With r²SCAN+rVV10//rev-vdW-DF2, we obtain for the reaction HCOOH* → HCO* + OH* on Ru(0001) precovered with 1.9 (EtCp) per nm² (in-plane cell area 1.59 nm²) (remark: the same calculation in rev-vdW-DF2 missed its lab check on clean surfaces' barriers; any barrier to entering the layer is left out) a transition-state energy relative to the gas-phase reactant of -0.70 eV.
With RPBE//rev-vdW-DF2, we obtain for the formation of 2 NH2* from N2H4* on Mo(110) at a precoverage of 7.1 NH nm⁻² (in-plane cell area 1.12 nm²) (remark: the layer has a lower arrangement that the search missed; the search may have missed a lower arrangement of the layer; any barrier to entering the layer is left out) a transition-state energy relative to the gas-phase reactant of 0.13 eV.
With RPBE//rev-vdW-DF2, we obtain for the reaction Rh(acac)3* → Rh(CH3C(O)CHC(CH2)O)(acac)2* + H* on Rh(111) precovered with 10.2 Si per nm² (1.57 nm² cell, acac: acetylacetonate) (remark: the barrier may be too high, as the path starts above the reactants' lowest state; the surface itself rearranges) a transition-state energy relative to the gas-phase reactant of 2.23 eV and a coverage-induced shift of the transition-state energy from its clean-surface value, both relative to the gas phase of 0.18 eV.